We ran r2SCAN on P on O's site in rutile SnO2 in P42/mnm (charge +3, P relaxed off the site, like an interstitial beside a vacancy) and found that its off-center displacement of P is 1.34 Å.